Computed values

MgAgZn2 (I4/mmm); HSE06; enthalpy of formation: -0.08 eV/atom
CV2 (P-3m1), uniaxial strain ∥ [0001]: +3%; GFN1-xTB (tight binding); strain energy: 6.505 meV atom⁻¹; axial stress under uniaxial loading (tensile positive): 5.175 GPa
ZnHfF6 (Fm-3m); PBEsol; compression modulus: 91 GPa
Ag2CdSe4 (I41/a), at 6 GPa; r2SCAN; cell volume per atom: 21.0 Å^3/atom
ordered Cd0.25Hg0.25Zn0.5O (R3m); r2SCAN; enthalpy of formation: -1.10 eV/atom
Zr2MoPd (P4/mmm), on the lattice of Ti2MoPd; HISS; minimum optical phonon frequency ω_min at the Γ point (imaginary modes negative): 104.9 1/cm
Pb3In2O5Se (P4/mmm); HSE12s; computed direct gap Eg,dir: 1.307 eV; hole effective mass (harmonic mean over directions): 0.443 mₑ
MnCo2Sn (Fm-3m), uniaxial strain ∥ [110]: -1.5%; OFR2; net magnetic moment μ: 1.26 μ_B/atom; vs observed: unstrained MnCo2Sn (Fm-3m): saturation moment per atom = 1.27 μB